Calculated properties

Within r2SCAN+rVV10, an unsupported 2-cation-layer ZrO₂ (100) slab cleaved from the antipolar Pbca phase (indexed on a 10.1 × 5.3 × 5.1 Å cell, bare) (remark: not checked against measurements) is found to have a surface stress along the cell's 5.08 Å edge (positive if tensile) of -3.74 N/m, a surface stress perpendicular to the cell's 5.08 Å edge (positive if tensile) of -0.20 N/m and a magnitude of the shear surface stress along the cell's 5.08 Å edge of 0.00 N/m.